Computed values

CdC2O5 [C2] / DFT-r2SCAN / formation enthalpy -1.34 eV/atom
magnesium fluoride [P4_2/nmc] / rev-vdW-DF2 / total magnetic moment per atom 0.00 μB/atom
(C2N2SCl2)(Cl2) [P21/m] / r²SCAN+D4 / calculated minimum direct band gap 3.28 eV
Lu2CuTiO6 [Pmc2_1] / r²SCAN+U / formation enthalpy -3.14 eV/atom
KBa2Al3Si3 [P-62m] / DFT-r2SCAN / calculated energy gap 0.00 eV
BaSi6ON8 [Pnnm], gap: G0W0, wavelength: 589, thickness: 500 / r²SCAN with independent particles and G0W0's gap, where absorption reaches 1 per μm (remark: by direct transitions alone, 0.63 eV above the indirect gap) / photon energy at α = 1 × 10⁴ cm⁻¹ 6.30 eV
Sc2PdPt3Al2 [Pn-3m] / DFT-PBE / formation enthalpy -1.08 eV/atom
CrTiO3 [R-3] / r²SCAN linear response / Weiss temperature from linear-response exchange parameters -147 K